Computed values

LDA run on ordered Ge0.25Si0.75 (space group #9) finished: D(E) averaged from about 0.2 eV below to about 0.2 eV above EF = 0.127 states/eV per atom
vdW-DF-C09 run on ordered Sn0.25Si0.75 (space group #166), using the GeSi3 cell parameters finished: D(E) averaged from about 0.2 eV below to about 0.2 eV above EF = 0.082 states/eV per atom
AM05 run on Ti2NbZn3 (space group P4/mmm) finished: D(E) averaged from about 0.2 eV below to about 0.2 eV above EF = 0.931 states/eV per atom
r2SCAN run on Sc2Sn (space group #194) finished: D(E) averaged from about 0.2 eV below to about 0.2 eV above EF = 1.424 states/eV per atom, direction-averaged ωp = 3.288 eV, ħω_p,ab = 2.485 eV, intraband plasma frequency ωp (E ∥ c) = 4.482 eV, product of resistivity and electron mean free path, averaged over directions = 12.27 10⁻¹⁶ Ω m², ρ0λ within the basal plane = 20.29 10⁻¹⁶ Ω m²